Calculated properties

crystal & space group & method & remark & result \\
\hline
MnMoS4 & P2/m & PBEsol+DMFT & - & maximum PM-phase persistent d-shell moment 3.015 μB; largest instantaneous d-shell magnetic moment 3.280 μB \\
Zn3CdSb4P4 & P1 & r2SCAN & - & ρ$_{calc}$ 5.311 g/cm³; average nearest-neighbor distance 2.429 Å; a-axis lattice constant 6.069 Å; unit-cell edge length b 6.088 Å; length of lattice vector c 8.762 Å; average distance from Cd to its 4 nearest neighbors 2.761 Å \\
Sr$_2$IrRuFe$_2$Ge$_4$ & C222, No. 21 & PBEsol & - & total magnetic moment per atom 0.23 μB per atom \\
Sn2Pb5Si & P3m1 & HSE06 & - & atomic volume 36.8 Å³ per atom \\
Cs$_2$KRbAu$_2$P$_2$ & Pm, No. 6 & PBEsol & doubtful & low-frequency dielectric constant 14.1 \\
YNiCuZn & R3m, No. 160 & PBEsol & - & minimum optical phonon frequency ω$_{min}$ at the Γ point (imaginary modes negative) 96.70 cm⁻¹; phonon-limited basal-plane resistivity at room temperature 10.75 μΩ·cm; ρ$_{ph}$(300 K) along c 29.23 μΩ·cm; dimensionless electron–phonon coupling λ$_{el}$-ph 0.354; average distance an electron travels between collisions at room temperature 7.602 nm \\
Ba2LaNbO6 & I4/m & HSE06 & - & a-axis lattice constant 6.062 Å; length of lattice vector c 8.729 Å; ρ$_{calc}$ 6.239 g/cm³; average nearest-neighbor distance 2.187 Å \\
Hf$_2$GeTiO$_8$ & Cmm2, No. 35 & r2SCAN & without LO-TO splitting & highest Γ-point phonon frequency 817 cm⁻¹ \\
Ru$_5$NiAl$_6$ & P4/mmm, No. 123 & PET-OMat-S (machine-learned potential) & - & G$_{VRH}$ 96.19 GPa; modulus of elasticity (Hill average) 246.2 GPa; elastic tensor component C$_{11}$ 276.4 GPa; elastic tensor component C$_{12}$ 142.6 GPa; elastic tensor component C$_{13}$ 137.2 GPa; elastic tensor component C$_{33}$ 290.7 GPa \\
SrPbHgO2ICl & Cm & HSE06 & - & ρ$_{calc}$ 6.478 g/cm³; average nearest-neighbor distance 2.490 Å; unit-cell edge length b 4.056 Å; length of lattice vector c 8.636 Å; β angle of the conventional unit cell 122.4 degrees \\
MgS & R3m, No. 160 & r2SCAN & - & theoretical electronic band gap 4.14 eV \\
ZrSH2 & R3m & PBEsol & - & atomic volume 11.0 Å³ per atom \\